DFT results

Compound	Space group	System	Functional	PBE band gap [eV]	measured
rutile NbO2	P42/mnm	compare: structure	PBE	0.00	NbO2 (I41/a): band gap = 0.88 eV
Sc3Pt2	R-3	compare: structure	PBE	0.00	-